Hf3VC4 (Pm-3m), neutral Hf-site vacancy, 32 atoms per supercell, pure elements as reference / BEEF-vdW (remark: doubtful: it includes the strain energy of another functional's geometry) / ΔEf 7.36 eV